{"formula": "Pd5Ag (010) surface", "sg": "Cmmm, No. 65", "case": "slab thickness = 17.6 Å", "xc": "HSE06 hybrid DFT", "remark": "doubtful", "DOS within ~0.2 eV of EF [states/eV per atom]": 0.868}
{"formula": "Sc2NiGa", "sg": "P4/mmm, No. 123", "xc": "r2SCAN meta-GGA", "DOS within ~0.2 eV of EF [states/eV per atom]": 0.547, "average band velocity magnitude at EF [10⁵ m/s]": 4.248}
{"formula": "YScGa (100) surface", "sg": "P4/nmm, No. 129", "case": "slab thickness = 10.6 Å", "xc": "DFT-LDA", "DOS within ~0.2 eV of EF [states/eV per atom]": 1.774}
{"formula": "CaMgAu4In2", "sg": "R-3m, No. 166", "xc": "r2SCAN+SOC", "DOS within ~0.2 eV of EF [states/eV per atom]": 0.304}
{"formula": "CoSn4 (001) surface", "sg": "I41/acd, No. 142", "case": "slab thickness = 11.5 Å", "xc": "HSE06 hybrid DFT", "remark": "doubtful", "DOS within ~0.2 eV of EF [states/eV per atom]": 0.439}
{"formula": "HfAgZn", "case": "thin (100)-oriented layer, thickness ≈ 8 Å, indices referred to the ordered cell, Au substituted for the outermost Ag", "xc": "r2SCAN meta-GGA", "DOS within ~0.2 eV of EF [states/eV per atom]": 0.793}
{"formula": "TiTa2NbMo4 (11-20) surface", "sg": "R-3m, No. 166", "case": "slab thickness = 11.3 Å", "xc": "r2SCAN meta-GGA", "DOS within ~0.2 eV of EF [states/eV per atom]": 0.881}
{"formula": "IrPdGe2 (100) surface", "sg": "Pmn21, No. 31", "case": "slab thickness = 5.4 Å", "xc": "r2SCAN meta-GGA", "DOS within ~0.2 eV of EF [states/eV per atom]": 0.387}
{"formula": "Sr3Au2Ga4 (110) surface", "sg": "C2/m, No. 12", "case": "slab thickness = 8.3 Å", "xc": "r2SCAN+SOC", "DOS within ~0.2 eV of EF [states/eV per atom]": 0.575}
{"formula": "BaSrPtSi", "sg": "R3m", "case": "(11-20) surface, 4.3 Å film", "xc": "r2SCAN+SOC", "DOS within ~0.2 eV of EF [states/eV per atom]": 0.838}
{"formula": "W5Ag3 (100) surface", "sg": "Immm, No. 71", "case": "slab thickness = 5.0 Å", "xc": "rev-vdW-DF2", "remark": "doubtful: the cell's symmetry or starting geometry may have kept it from a lower structure", "DOS within ~0.2 eV of EF [states/eV per atom]": 1.014}
{"formula": "BaAg5Zn2 (100) surface", "sg": "Immm, No. 71", "case": "slab thickness = 10.4 Å", "xc": "r2SCAN meta-GGA", "DOS within ~0.2 eV of EF [states/eV per atom]": 0.391}
{"formula": "Ti2Ga", "sg": "Cmcm", "case": "(001) surface, 6.8 Å film", "xc": "DFT (PBEsol)", "DOS within ~0.2 eV of EF [states/eV per atom]": 1.466}
{"formula": "Sr2Pd", "case": "thin (001)-oriented layer, thickness ~10 Å, La replacing the outermost Sr atoms", "xc": "SOGGA", "DOS within ~0.2 eV of EF [states/eV per atom]": 0.923}
{"formula": "TiNb2Ga4 (101) surface", "sg": "I4/mmm, No. 139", "case": "slab thickness = 12.6 Å", "xc": "r2SCAN+SOC", "DOS within ~0.2 eV of EF [states/eV per atom]": 0.492}
{"formula": "LaSb", "sg": "P4/mmm", "case": "(110) surface, 8.8 Å film", "xc": "optB86b-vdW", "remark": "doubtful", "DOS within ~0.2 eV of EF [states/eV per atom]": 0.540}